DFT-r2SCAN predicts that Ag4 In4 O32 Se7 W1 (Cm, monoclinic) has a density of 4.99 g/cm³, an energy above competing phases of 9 meV/atom and a cohesive energy of 3.88 eV/atom.